rev-vdW-DF2//r²SCAN+rVV10 run on clean (0001)-oriented surface of La₂O₃ in the hexagonal phase, reaction LaCl3(PMe3)2* + 3 H* (on O) → La vacancy holding 3 H + LaCl3(PMe3)2(g) at a top La atom (originally bonded to 6 O), 1.20 nm² cell (remark: not checked against measurements; a state may be metastable; the last uptake includes an O atom's return to its site) finished: desorption energy of the etch product = 3.58 eV